{"compound": "SnCd3Te4", "space_group": "P4/mmm, no. 123", "method": "PET-OMAD-S (machine-learned potential)", "lowest optical phonon at the zone centre (negative if imaginary) [cm⁻¹]": 18.76}
{"compound": "delafossite silver aluminate", "space_group": "R-3m, no. 166", "system": "uniaxial strain ε = -3.6% along [0001]", "method": "PET-OMat-S (machine-learned potential)", "lowest optical phonon at the zone centre (negative if imaginary) [cm⁻¹]": 97.67}
{"compound": "Mg6SeTe5", "space_group": "Cmmm, no. 65", "system": "+2.4% biaxial strain in (001), no Poisson relaxation", "method": "PBEsol", "lowest optical phonon at the zone centre (negative if imaginary) [cm⁻¹]": -77.17}
{"compound": "CaSr2F6", "space_group": "Immm, no. 71", "system": "P = 5 GPa", "method": "PBEsol", "lowest optical phonon at the zone centre (negative if imaginary) [cm⁻¹]": 118.2, "mean electronic relative permittivity": 2.345}